Within r²SCAN+rVV10, SrAl$_{2}$Te$_{4}$ in P4/nbm, No. 125 is found to have a square root of the per-axis mean-square displacement (MSD) of Sr at 298 K of 0.133 Å, a square root of the per-axis mean-square displacement (MSD) of Al at 298 K of 0.112 Å and a square root of the per-axis mean-square displacement (MSD) of Te at 298 K of 0.113 Å. Within r2SCAN meta-GGA, K2S2O7 in C2/c is found to have a square root of the per-axis mean-square displacement (MSD) of K at 298 K of 0.158 Å, a square root of the per-axis mean-square displacement (MSD) of S at 298 K of 0.128 Å and a square root of the per-axis mean-square displacement (MSD) of O at 298 K of 0.162 Å. Within r2SCAN meta-GGA, α-alumina in R$\bar{3}$c, No. 167 is found to have a square root of the per-axis mean-square displacement (MSD) of Al at 298 K of 0.053 Å and a square root of the per-axis mean-square displacement (MSD) of O at 298 K of 0.057 Å. Within r2SCAN meta-GGA, Mg2Rh in I4/mmm is found to have a square root of the per-axis mean-square displacement (MSD) of Mg at 298 K of 0.094 Å and a square root of the per-axis mean-square displacement (MSD) of Rh at 298 K of 0.089 Å. Within r2SCAN meta-GGA, MgBe$_{2}$P$_{2}$ in P$\bar{3}$m1, No. 164 is found to have a square root of the per-axis mean-square displacement (MSD) of Mg at 298 K of 0.098 Å, a square root of the per-axis mean-square displacement (MSD) of Be at 298 K of 0.092 Å and a square root of the per-axis mean-square displacement (MSD) of P at 298 K of 0.074 Å. LaCo$_{2}$As$_{2}$ in I4/mmm, No. 139 was studied in r2SCAN meta-GGA, where its square root of the per-axis mean-square displacement (MSD) of La at 298 K equals 0.077 Å, its square root of the per-axis mean-square displacement (MSD) of Co at 298 K equals 0.084 Å and its square root of the per-axis mean-square displacement (MSD) of As at 298 K equals 0.078 Å. Cs(NH$_{3}$)NH$_{2}$ in Pnma, No. 62 was studied in r2SCAN meta-GGA, where its square root of the per-axis mean-square displacement (MSD) of Cs at 298 K equals 0.189 Å, its square root of the per-axis mean-square displacement (MSD) of N at 298 K equals 0.193 Å and its square root of the per-axis mean-square displacement (MSD) of H at 298 K equals 0.250 Å. Within r²SCAN+U, YMnAlO5 in Pbam is found to have a square root of the per-axis mean-square displacement (MSD) of Y at 298 K of 0.058 Å, a square root of the per-axis mean-square displacement (MSD) of Mn at 298 K of 0.051 Å, a square root of the per-axis mean-square displacement (MSD) of Al at 298 K of 0.057 Å and a square root of the per-axis mean-square displacement (MSD) of O at 298 K of 0.067 Å. Within r²SCAN+U, Sr$_{3}$FeRhO$_{6}$ in R$\bar{3}$c, No. 167 is found to have a square root of the per-axis mean-square displacement (MSD) of Sr at 298 K of 0.074 Å, a square root of the per-axis mean-square displacement (MSD) of Fe at 298 K of 0.067 Å, a square root of the per-axis mean-square displacement (MSD) of Rh at 298 K of 0.055 Å and a square root of the per-axis mean-square displacement (MSD) of O at 298 K of 0.082 Å. Ba2MnIrO6 in Fm-3m was studied in r²SCAN+U, where its square root of the per-axis mean-square displacement (MSD) of Ba at 298 K equals 0.079 Å, its square root of the per-axis mean-square displacement (MSD) of Mn at 298 K equals 0.081 Å, its square root of the per-axis mean-square displacement (MSD) of Ir at 298 K equals 0.054 Å and its square root of the per-axis mean-square displacement (MSD) of O at 298 K equals 0.104 Å. Within r2SCAN meta-GGA, LaZnPO in R$\bar{3}$m, No. 166 is found to have a square root of the per-axis mean-square displacement (MSD) of La at 298 K of 0.070 Å, a square root of the per-axis mean-square displacement (MSD) of Zn at 298 K of 0.094 Å, a square root of the per-axis mean-square displacement (MSD) of P at 298 K of 0.078 Å and a square root of the per-axis mean-square displacement (MSD) of O at 298 K of 0.085 Å. triclinic CaSi$_{2}$O$_{5}$ was studied in r2SCAN meta-GGA, where its square root of the per-axis mean-square displacement (MSD) of Ca at 298 K equals 0.077 Å, its square root of the per-axis mean-square displacement (MSD) of Si at 298 K equals 0.056 Å and its square root of the per-axis mean-square displacement (MSD) of O at 298 K equals 0.072 Å. Within r2SCAN meta-GGA, Ag4TeS5 in I4/m is found to have a square root of the per-axis mean-square displacement (MSD) of Ag at 298 K of 0.121 Å, a square root of the per-axis mean-square displacement (MSD) of Te at 298 K of 0.097 Å and a square root of the per-axis mean-square displacement (MSD) of S at 298 K of 0.135 Å. Ca2GaIrO6 in P21/c was studied in r2SCAN meta-GGA, where its square root of the per-axis mean-square displacement (MSD) of Ca at 298 K equals 0.080 Å, its square root of the per-axis mean-square displacement (MSD) of Ga at 298 K equals 0.063 Å, its square root of the per-axis mean-square displacement (MSD) of Ir at 298 K equals 0.050 Å and its square root of the per-axis mean-square displacement (MSD) of O at 298 K equals 0.079 Å. Ca$_{5}$Si$_{3}$ in I4/mcm, No. 140 was studied in r2SCAN meta-GGA, where its square root of the per-axis mean-square displacement (MSD) of Ca at 298 K equals 0.110 Å and its square root of the per-axis mean-square displacement (MSD) of Si at 298 K equals 0.099 Å. Within r2SCAN meta-GGA, Sc$_{7}$BCl$_{12}$ in R3, No. 146 is found to have a square root of the per-axis mean-square displacement (MSD) of Sc at 298 K of 0.094 Å, a square root of the per-axis mean-square displacement (MSD) of B at 298 K of 0.091 Å and a square root of the per-axis mean-square displacement (MSD) of Cl at 298 K of 0.112 Å. Within r2SCAN meta-GGA, DyCo2Si2 in I4/mmm is found to have a square root of the per-axis mean-square displacement (MSD) of Dy at 298 K of 0.065 Å, a square root of the per-axis mean-square displacement (MSD) of Co at 298 K of 0.059 Å and a square root of the per-axis mean-square displacement (MSD) of Si at 298 K of 0.063 Å. Rb$_{2}$PdF$_{6}$ in Fm$\bar{3}$m, No. 225 was studied in r2SCAN meta-GGA, where its square root of the per-axis mean-square displacement (MSD) of Rb at 298 K equals 0.149 Å, its square root of the per-axis mean-square displacement (MSD) of Pd at 298 K equals 0.123 Å and its square root of the per-axis mean-square displacement (MSD) of F at 298 K equals 0.164 Å. Within r²SCAN+U, Sr$_{3}$CoTi$_{2}$O$_{9}$ in P$\bar{3}$m1, No. 164 is found to have a square root of the per-axis mean-square displacement (MSD) of Sr at 298 K of 0.076 Å, a square root of the per-axis mean-square displacement (MSD) of Co at 298 K of 0.048 Å, a square root of the per-axis mean-square displacement (MSD) of Ti at 298 K of 0.060 Å and a square root of the per-axis mean-square displacement (MSD) of O at 298 K of 0.083 Å. RbClO3 in R3m was studied in r2SCAN meta-GGA, where its square root of the per-axis mean-square displacement (MSD) of Rb at 298 K equals 0.157 Å, its square root of the per-axis mean-square displacement (MSD) of Cl at 298 K equals 0.131 Å and its square root of the per-axis mean-square displacement (MSD) of O at 298 K equals 0.171 Å. CaMg(TeO$_{3}$)$_{2}$ in C2/c, No. 15 was studied in r2SCAN meta-GGA, where its square root of the per-axis mean-square displacement (MSD) of Ca at 298 K equals 0.103 Å, its square root of the per-axis mean-square displacement (MSD) of Mg at 298 K equals 0.116 Å, its square root of the per-axis mean-square displacement (MSD) of Te at 298 K equals 0.117 Å and its square root of the per-axis mean-square displacement (MSD) of O at 298 K equals 0.136 Å. ErRhSn in P$\bar{6}$2m, No. 189 was studied in r2SCAN meta-GGA, where its square root of the per-axis mean-square displacement (MSD) of Er at 298 K equals 0.085 Å, its square root of the per-axis mean-square displacement (MSD) of Rh at 298 K equals 0.089 Å and its square root of the per-axis mean-square displacement (MSD) of Sn at 298 K equals 0.083 Å. Within r2SCAN meta-GGA, CsCl-type CaPd in Pm-3m is found to have a square root of the per-axis mean-square displacement (MSD) of Ca at 298 K of 0.109 Å and a square root of the per-axis mean-square displacement (MSD) of Pd at 298 K of 0.136 Å. Within r2SCAN meta-GGA, Mg$_{3}$Ir$_{3}$Si$_{8}$ in F$\bar{4}$3m, No. 216 is found to have a square root of the per-axis mean-square displacement (MSD) of Mg at 298 K of 0.100 Å, a square root of the per-axis mean-square displacement (MSD) of Ir at 298 K of 0.057 Å and a square root of the per-axis mean-square displacement (MSD) of Si at 298 K of 0.075 Å. Within r²SCAN+U, monoclinic NaCo(SO4)F·2H2O in P21/m is found to have a square root of the per-axis mean-square displacement (MSD) of Na at 298 K of 0.158 Å, a square root of the per-axis mean-square displacement (MSD) of Co at 298 K of 0.095 Å, a square root of the per-axis mean-square displacement (MSD) of H at 298 K of 0.177 Å, a square root of the per-axis mean-square displacement (MSD) of S at 298 K of 0.097 Å, a square root of the per-axis mean-square displacement (MSD) of O at 298 K of 0.132 Å and a square root of the per-axis mean-square displacement (MSD) of F at 298 K of 0.119 Å. Within r2SCAN meta-GGA, Ba$_{2}$Sc$_{2}$O$_{5}$ in P4/mmm, No. 123 is found to have a square root of the per-axis mean-square displacement (MSD) of Ba at 298 K of 0.097 Å, a square root of the per-axis mean-square displacement (MSD) of Sc at 298 K of 0.069 Å and a square root of the per-axis mean-square displacement (MSD) of O at 298 K of 0.109 Å. Within r2SCAN meta-GGA, Nb2AlC MAX phase in P63/mmc is found to have a square root of the per-axis mean-square displacement (MSD) of Nb at 298 K of 0.053 Å, a square root of the per-axis mean-square displacement (MSD) of Al at 298 K of 0.082 Å and a square root of the per-axis mean-square displacement (MSD) of C at 298 K of 0.062 Å. Within r²SCAN+rVV10, LaTeCl in P4/nmm, No. 129 is found to have a square root of the per-axis mean-square displacement (MSD) of La at 298 K of 0.089 Å, a square root of the per-axis mean-square displacement (MSD) of Te at 298 K of 0.092 Å and a square root of the per-axis mean-square displacement (MSD) of Cl at 298 K of 0.098 Å. Ba$_{3}$Al$_{2}$Ge$_{2}$ in Immm, No. 71 was studied in r2SCAN meta-GGA, where its square root of the per-axis mean-square displacement (MSD) of Ba at 298 K equals 0.112 Å, its square root of the per-axis mean-square displacement (MSD) of Al at 298 K equals 0.107 Å and its square root of the per-axis mean-square displacement (MSD) of Ge at 298 K equals 0.108 Å. Y2Cu(SO4)2(TeO3)2 in P-1 was studied in r2SCAN meta-GGA, where its square root of the per-axis mean-square displacement (MSD) of Y at 298 K equals 0.079 Å, its square root of the per-axis mean-square displacement (MSD) of Cu at 298 K equals 0.085 Å, its square root of the per-axis mean-square displacement (MSD) of Te at 298 K equals 0.080 Å, its square root of the per-axis mean-square displacement (MSD) of S at 298 K equals 0.082 Å and its square root of the per-axis mean-square displacement (MSD) of O at 298 K equals 0.105 Å. Na$_{5}$MnO$_{4}$ in Pmn2$_{1}$, No. 31 was studied in r²SCAN+U, where its square root of the per-axis mean-square displacement (MSD) of Na at 298 K equals 0.119 Å, its square root of the per-axis mean-square displacement (MSD) of Mn at 298 K equals 0.082 Å and its square root of the per-axis mean-square displacement (MSD) of O at 298 K equals 0.100 Å. Within r2SCAN meta-GGA, orthorhombic NaClO4 in Cmcm is found to have a square root of the per-axis mean-square displacement (MSD) of Na at 298 K of 0.152 Å, a square root of the per-axis mean-square displacement (MSD) of Cl at 298 K of 0.122 Å and a square root of the per-axis mean-square displacement (MSD) of O at 298 K of 0.168 Å.